Simulation summary

Compound, Symmetry, Theory, Density of states within about 0.2 eV of the Fermi level [states/eV per atom]
GeSbTe3, R3m, r2SCAN+rVV10, 0.463